Calculated properties

In the lab, Ti0.5Si0.5O2 (alloy) shows a static permittivity of 23 (sol-gel film calcined at 600 C, 0.5 kHz to 13 MHz, approximate). With DFT-PBEsol, we obtain for TiSiO4 (space group Cmmm, #65) (remark: doubtful: two programs disagree under PBEsol) a static k value of 128.
Calculations on a 2D sheet of CdI2-type FeBr2 (space group P-3m1, #164) (4 layers) with DFT (LDA) yield an E_vac − EF of 5.1 eV.
Calculations on PdNi (space group R-3m, #166) with PW91 yield a calculated energy band gap of 0.0 eV.
Measurements on Bi (R-3m) find a work function of 4.4 eV (average over several experimental determinations). Calculations on the (0001) face of rhombohedral Bi (space group R-3m, #166) (15.5 Å film) with DFT-PBE yield an E_vac − EF of 3.8 eV.
Calculations on Ta2AsP (space group Imm2, #44) with DFT-PBEsol yield a unit-cell parameter a of 3.351 Å, a lattice constant b of 3.390 Å and a c of 11.45 Å.
Calculations on HfTiN2 (space group P4/mmm, #123) with DFT-PBE yield an electronic density of states near the Fermi level (within about 0.2 eV) of 0.396 states/eV per atom and an average Fermi velocity of 7.548 10⁵ m/s.
Calculations on Re3Co (space group P63/mmc, #194) with DFT-PBE yield an electronic density of states near the Fermi level (within about 0.2 eV) of 0.876 states/eV per atom.
With SevenNet-0 (machine-learned potential), we obtain for PdNi4 (space group C2/m, #12) an E_form of 0.1 eV per atom.
With DFT (r2SCAN), we obtain for the (11-20) face of Y2ScAlO6 (space group P-6m2, #187) (5.3 Å film) a conduction band minimum below the vacuum level of 1.6 eV.
With DFT-PBEsol, we obtain for the (010) surface of ZrRuP (space group Pnma) (5.8 Å film) a specific surface energy of 2.6 J/m^2.
Calculations on orthorhombic PtSi with r2SCAN+rVV10 yield an electronic density of states near the Fermi level (within about 0.2 eV) of 0.211 states/eV per atom.
Calculations on a (10-10) thin film of CrGeTe2 (about 11 Å thick (on the ordered crystal's own axes)) with DFT-PBEsol yield an E_vac − EF of 4.4 eV.